Simulation summary

Task: estimate the HSE06 on r²SCAN geometries result for the recoil ejection of Cl from the surface of initially bare MgO(100), then modified (O replaced by 2 Cl: 0.7 per nm²) (kick along the outward normal to the Cl atom, which has 2 Cl-Mg bonds to the surface and is outermost, 1.41 nm² cell at 0 K) (remark: not checked against measurements).
Answer: single-point removal energy of neutral Cl with no geometry optimization 5.30 eV

Q: What does r²SCAN give for the recoil ejection of Br from the surface of pristine Si(100) in the p(2×2) buckled-dimer reconstruction after an uptake of 10.2 Br atoms nm⁻² (momentum imparted along the outward normal to the topmost atom, Br, held to the surface by 1 Br-Si bond, 1.18 nm² surface cell at 0 K) (remark: this method missed its lab check on differences between elements' cohesive energies)?
A: The single-point removal energy of neutral Br with no geometry optimization is 3.55 eV.

Q: What does PBEsol on r²SCAN geometries give for the recoil ejection of Ge from the surface of H-Ge(111) with one Ge-H bond on each topmost Ge atom (Ge pushed directly away from the surface along its normal, 4 Ge-Ge bonds holding it, 2.34 Å beneath the uppermost atom, 1.25 nm² cell at 0 K) (remark: the same calculation in r2SCAN missed its lab check on differences between elements' cohesive energies)?
A: The single-point removal energy of neutral Ge with no geometry optimization is 7.66 eV.

Task: estimate the r²SCAN+rVV10 on r²SCAN geometries result for the recoil ejection of Al from the surface of bare (0001) surface of α-Al2O3 (Al on top of the slab, bound to the surface by 3 Al-O bonds, kicked 50° off the outward normal along a random unobstructed azimuth, 1.37 nm² lateral cell, 0 K) (remark: not checked against measurements).
Answer: single-point removal energy of neutral Al with no geometry optimization 14.54 eV